{"compound": "a-Si₃N₄ with 4.3 NH₂/nm² and 4.3 NH/nm²", "system": "etch step (*N)SiF3 + HF(g) → *NH + SiF4(g) (HF breaking the last Si-N back bond; once the site has reacted with 2 HF; the site also has a dative bond to *NH2), 1.16 nm² surface cell, reaction at Si breaking its 1.73 Å bond, initial-state bond distances 1.61, 1.61, 1.63 Å (F) and 1.73, 2.15 Å (N)", "method": "r²SCAN+rVV10", "remark": "one patch of a glass that a learned potential made; one site of one small amorphous model; the saddle covers only part of the step; the surface is metastable, as it has a lower form", "dipole change Δμ per cell along the outward surface normal (TS minus starting surface) [e Å]": -0.25, "Hirshfeld partial charge on the reacting silicon in the transition state [e]": 0.50, "Hirshfeld partial charge on the reacting fluorine in the transition state [e]": -0.14, "Hirshfeld partial charge on the reacting hydrogen in the transition state [e]": 0.10}
{"compound": "dimerized Si(100)-(2×1) with one terminal Si-H bond per dimer atom", "system": "etch step (*O)2(*SiH)SiH + H(g) → (*O)(*SiH)SiH• + *OH (H• breaking the Si-O back bond, from the O side; O inserted in two of its back bonds), lateral cell size: 1.18 nm²", "method": "r²SCAN+rVV10", "outward dipole difference per cell, μ_final − μ_initial, between the surfaces after and before the step, with any gaseous product desorbed [e Å]": 0.01}
{"compound": "AlN(101̄0) surface with one terminal Al-F bond per top-layer Al and one terminal N-H bond per top-layer N", "system": "etch step *AlF + *NH + HCl(g) → *AlF-Cl + *NH-H (HCl splitting its H-Cl bond over AlF and NH), lateral cell size: 0.93 nm²", "method": "r²SCAN+rVV10", "shift in the cell's outward dipole moment in the adsorbed-product state, referenced to the surface before the step [e Å]": -0.10}
{"compound": "dimerized Ge(100)-(2×1) with one terminal Ge-H bond per dimer atom", "system": "etch step (*Ge)2(*GeH)GeH + MeOH(g) → (*Ge)2(*GeH)Ge(OCH3) + H2(g) (MeOH replacing H), lateral cell size: 1.28 nm²", "method": "r²SCAN+rVV10", "dipole change Δμ per cell along the outward surface normal (TS minus starting surface) [e Å]": 0.03, "Hirshfeld partial charge on the reacting germanium in the transition state [e]": 0.16, "Hirshfeld partial charge on the reacting oxygen in the transition state [e]": -0.16, "outward dipole difference per cell, μ_final − μ_initial, between the surfaces after and before the step, with any gaseous product desorbed [e Å]": -0.07}
{"compound": "a-Si₂N₂O with coverages of 1.7 nm⁻² for NH₂, 3.4 nm⁻² for OH and 3.4 nm⁻² for NH", "system": "etch step (*NH)(*O)SiF2 + HF(g) → (*O)SiF3···*NH2 (HF adding across the Si-N back bond; once the site has reacted with 1 HF), before the step, the reacting Si has bonded neighbors F at 1.58 and 1.60 Å, O at 1.62 Å and N at 1.68 Å, simulation cell area 1.18 nm²", "method": "r²SCAN+rVV10", "remark": "its edge-sharing tetrahedra may be unusually reactive; one patch of a glass that a learned potential made; one site of one small amorphous model; the surface is metastable, as it has a lower form", "shift in the cell's outward dipole moment in the adsorbed-product state, referenced to the surface before the step [e Å]": -0.48}
{"compound": "H-covered 4H-SiC(000-1)", "system": "neutral As atom on Si's site, 0.98 nm² cell", "method": "r²SCAN+rVV10", "remark": "a state is metallic, and so sensitive to the k-mesh; a structure isn't fully relaxed", "change in the cell's outward dipole (with As in the second atomic layer, from the slab with As in the sixth atomic layer) [e Å]": 0.42}
{"compound": "4H-SiC(0001̄) (rest of the surface covered with H)", "system": "reaction H(g) + F* → HF(g) (abstraction by a radical) at a surface C atom, next to one H-capped C atom, supercell area 0.98 nm²", "method": "r²SCAN+rVV10", "outward dipole change Δμ per cell (TS − initial surface) [e Å]": -0.11, "μ_after − μ_before for the surface in this step (per cell, outward component, without any gaseous product) [e Å]": 0.16}
{"compound": "(OH + H)/Si₀.₅Ge₀.₅(100) (one Si–OH and one Ge–H per dimer, alternate sides of the row)", "system": "etch step (*Ge)2(*GeH)Si(OH) + HF(g) + HF(g) → (*Ge)2(*GeH)SiF + HF(g) + H2O(g) (HF replacing OH, with a second HF as the proton's relay), attack on the 1.66 Å bond of the Si with pre-reaction bonds to O (1.66 Å) and Ge (2.39, 2.39, 2.46 Å), in a cell of 1.22 nm²", "method": "r²SCAN+rVV10", "remark": "one random arrangement of the alloy", "dipole change Δμ per cell along the outward surface normal (TS minus starting surface) [e Å]": -0.15, "Hirshfeld partial charge on the reacting silicon in the transition state [e]": 0.19, "Hirshfeld partial charge on the reacting oxygen in the transition state [e]": -0.15, "outward dipole difference per cell, μ_final − μ_initial, between the surfaces after and before the step, with any gaseous product desorbed [e Å]": -0.15}
{"compound": "H/Si(001)-(2×1) surface subjected to −3.0% in-plane biaxial strain", "system": "neutral Sb atom on Si's site, computational cell spanning 2.22 nm^2", "method": "r²SCAN+rVV10", "remark": "a state is metallic, and so sensitive to the k-mesh", "change in the cell's outward dipole (with Sb in the sixth atomic layer, from the slab with Sb in the ninth atomic layer) [e Å]": 0.25}
{"compound": "α-cristobalite SiO₂ cut along the (101) plane and hydroxylated to 4.9 Q³ Si–OH groups per nm²", "system": "etch step (*O)2SiF2 + CH2F2(g) → (*O)SiF3 + *OCH2F (CH2F2 breaking the Si-O back bond; once the site has reacted with 1 HF), lateral cell size: 1.63 nm²", "method": "r²SCAN+rVV10", "shift in the cell's outward dipole moment in the adsorbed-product state, referenced to the surface before the step [e Å]": 0.02}
{"compound": "clean AlN(112̄0) slab", "system": "neutral P atom on N's site, computational cell spanning 1.07 nm^2", "method": "r²SCAN+rVV10", "change in the cell's outward dipole (with P in the top atomic layer, from the slab with P in the fifth atomic layer) [e Å]": -0.15, "change in the cell's outward dipole (with P in the second atomic layer, from the slab with P in the fifth atomic layer) [e Å]": 0.03, "change in the cell's outward dipole (with P in the third atomic layer, from the slab with P in the fifth atomic layer) [e Å]": -0.05, "change in the cell's outward dipole (with P in the fourth atomic layer, from the slab with P in the fifth atomic layer) [e Å]": 0.01}
{"compound": "2×2-reconstructed InP(001) covered with adsorbed hydrogen", "system": "reaction P2(g) → P2* (adsorption of a growth species), one H on each dimer, 1.39 nm² cell", "method": "r²SCAN+rVV10", "change in the cell's outward dipole (with the molecule adsorbed, from the slab before adsorption) [e Å]": -0.10}
{"compound": "4H-SiC(0001̄) with hydrogen surface termination", "system": "neutral O atom on C's site, computational cell spanning 0.98 nm^2", "method": "r²SCAN+rVV10", "remark": "includes a rearrangement of the surface", "change in the cell's outward dipole (with O in the top atomic layer, from the slab with O in the fifth atomic layer) [e Å]": -0.20, "change in the cell's outward dipole (with O in the third atomic layer, from the slab with O in the fifth atomic layer) [e Å]": 0.11}
{"compound": "amorphous Al2O3 with 7.2 F per nm²", "system": "etch step *AlF2 + HF(g) → *AlF2-F + H (on 1 O) (HF splitting its H-F bond), at a site with one Al that starts bonded to F at 1.65, F at 1.72, O at 1.79 and O at 1.82 Å, 1.11 nm² cell", "method": "r²SCAN+rVV10", "remark": "one patch of a glass that a learned potential made; one site of one small amorphous model; the product has a lower form; the surface is metastable, as it has a lower form", "shift in the cell's outward dipole moment in the adsorbed-product state, referenced to the surface before the step [e Å]": 0.29}
{"compound": "clean AlN(11-20)", "system": "neutral Si atom on Al's site, 1.07 nm² cell", "method": "r²SCAN+rVV10", "remark": "includes a rearrangement of the surface; the reference has a trapped carrier, so it depends on that one's depth", "change in the cell's outward dipole (with Si in the fourth atomic layer, from the slab with Si in the fifth atomic layer) [e Å]": 0.19}
{"compound": "4H-SiC(0001̄) with hydrogen surface termination", "system": "neutral S atom on C's site, computational cell spanning 0.98 nm^2", "method": "r²SCAN+rVV10", "remark": "a state is metallic, and so sensitive to the k-mesh", "change in the cell's outward dipole (with S in the top atomic layer, without that site's H, from the slab with S in the fifth atomic layer) [e Å]": 0.21}
{"compound": "fluorinated monoclinic ZrO2(-111), with 18.0 F per nm²", "system": "etch step *ZrF4 + HF(g) → *ZrF4-F + H (on 1 O) (HF splitting its H-F bond), at a site with one Zr that starts bonded to O at 1.97, O at 1.99, O at 2.24, F at 2.02, F at 2.07, F at 2.16 and F at 2.36 Å, 1.33 nm² cell", "method": "r²SCAN+rVV10", "remark": "the product is barely a minimum; the surface is metastable, as it has a lower form", "shift in the cell's outward dipole moment in the adsorbed-product state, referenced to the surface before the step [e Å]": -0.09}